First-principles data

monoclinic YRuGa₂ (space group P2₁/m, monoclinic) by r²SCAN -> Vzz(Ga) 6.72 ×10²¹ V/m², quadrupole asymmetry parameter for gallium 0.95, abs(CQ) for Ga 27.8 MHz, highest pure quadrupole resonance frequency of gallium 15.9 MHz
Ti2Fe2Co2InAl (space group P-4m2) by r²SCAN -> position of the reflectivity dip 650 nm, minimum reflectance of the dip 44 %
rhombohedral SbAs₂P (space group R3m, rhombohedral) by r2SCAN+rVV10 -> volume-normalised absorption cross-section of a small spherical particle in water over 400–700 nm 7.3 μm²/μm³, volume-normalised absorption cross-section of a small spherical particle in water over 700–1350 nm 2.9 μm²/μm³
MgTi2Al2 (space group P4/mbm) by r²SCAN -> E_form -0.2 eV per atom
LaMgIn6 (space group P4/mmm) by r²SCAN -> average QTAIM atomic volume of La 24.1 Å^3, average QTAIM atomic volume of Mg 8.4 Å^3, average QTAIM atomic volume of In 29.1 Å^3
orthorhombic Dy₂RuB₆ (space group Pbam, orthorhombic) by r²SCAN -> N_5d(EF) of Dy in states/(eV·Dy atom) 0.19, N_4d(EF) of Ru in states/(eV·Ru atom) 0.14, N_2p(EF) of B in states/(eV·B atom) 0.033
K8PaO6 (space group R-3) by r2SCAN+rVV10 -> electron population outside the atomic regions per formula unit 0.29
CuBr-IV (space group P4/nmm) by r2SCAN+rVV10 -> elastic shear modulus 10.9 GPa, E-modulus 28.6 GPa, Poisson's ratio (μ) 0.31, crystal density 5.58 g/cm3, bulk modulus B 22.9 GPa, universal anisotropy index (5G_V/GR + KV/KR − 6) 1.4; vs expt.: CuBr (F-43m): density = 5.05 g/cm³, bulk modulus = 38.7 GPa
triclinic Sr₆Fe₅O₁₅ (space group P1, triclinic) by r2SCAN+U -> second-order elastic constant C45 13.1 GPa, second-order elastic constant C46 14.0 GPa, second-order elastic constant C56 13.6 GPa
cubic MgZrCu₂ (space group Fm3̄m, cubic) by r²SCAN -> average QTAIM atomic volume of Mg 5.7 Å^3, average QTAIM atomic volume of Zr 15.5 Å^3, average QTAIM atomic volume of Cu 21.4 Å^3
orthorhombic Au₂O(TeO₃)₂ (space group Pba2, orthorhombic) by r2SCAN+rVV10 -> average QTAIM atomic volume of Au 16.8 Å^3, average QTAIM atomic volume of Te 17.8 Å^3, average QTAIM atomic volume of O 13.3 Å^3
orthorhombic AuSb₂ (space group Cmcm, orthorhombic) by r2SCAN+rVV10 -> intraband plasma frequency 7.46 eV, Fermi-surface rms average of vF 11.0 ×10⁵ m/s, product of electrical resistivity ρ and carrier mean free path λ 10.3 ×10⁻¹⁶ Ω m², minimum plasma frequency 5.65 eV, maximum plasma frequency 9.23 eV, ρ0λ along the best axis 7.45 ×10⁻¹⁶ Ω m²
tetragonal Zr₅SnGe₂ (space group I4/mcm, tetragonal) by r²SCAN -> N_4d(EF) of Zr in states/(eV·Zr atom) 1.21, N_5s(EF) of Sn in states/(eV·Sn atom) 0.014, N_5p(EF) of Sn in states/(eV·Sn atom) 0.12, N_4s(EF) of Ge in states/(eV·Ge atom) 0.016, N_4p(EF) of Ge in states/(eV·Ge atom) 0.18
tetragonal AgTeSe₂ (space group I4/mmm, tetragonal) by r²SCAN -> volume per atom 24 Å³ per atom
LaRh6Sn3Si (space group P-6m2) by r²SCAN -> N_5d(EF) of La in states/(eV·La atom) 0.37, N_4f(EF) of La in states/(eV·La atom) 0.053, N_4d(EF) of Rh in states/(eV·Rh atom) 0.62, N_5s(EF) of Sn in states/(eV·Sn atom) 0.024, N_5p(EF) of Sn in states/(eV·Sn atom) 0.17, N_3p(EF) of Si in states/(eV·Si atom) 0.12
monoclinic Th₆AsSe₂S₃ (space group C2/m, monoclinic) by r²SCAN -> D(EF) 0.58 per eV per atom
rhombohedral AmIrH₆ (space group R3̄m, rhombohedral) by r²SCAN -> E_form -0.4 eV per atom
PdPt5 (space group P4/mmm) by r²SCAN -> (ρλ)_max (worst transport axis) 4.95 ×10⁻¹⁶ Ω m², current spin polarisation P -5 %
tetragonal ScMg₂SnC (space group P4/mmm, tetragonal) by r²SCAN -> second-order elastic constant C11 152 GPa, second-order elastic constant C12 47.7 GPa, second-order elastic constant C13 45.5 GPa, second-order elastic constant C33 187 GPa, second-order elastic constant C44 59.3 GPa, second-order elastic constant C66 55.0 GPa
monoclinic C₂H₇AgN₆O (space group P2₁/c, monoclinic) by r2SCAN+rVV10 -> bulk elastic modulus 28 GPa
rhombohedral BaMnMo₂O₈ (space group R3̄, rhombohedral) by r2SCAN+U -> average QTAIM atomic volume of Ba 24.7 Å^3, average QTAIM atomic volume of Mn 9.7 Å^3, average QTAIM atomic volume of Mo 10.7 Å^3, average QTAIM atomic volume of O 15.2 Å^3
C11H17Cl3O4 (space group P21) by HSE -> computed direct gap Eg^dir 5.81 eV, computed band gap including spin-orbit coupling 5.72 eV
SrPdBi (space group I41md) by r2SCAN+rVV10 -> D(EF) 0.37 per eV per atom
chalcopyrite CdSnAs2 (space group I-42d) by GW (G0W0 from HSE06) -> computed band-gap energy 0.3 eV; vs expt.: band gap = 0.26 eV (chalcopyrite)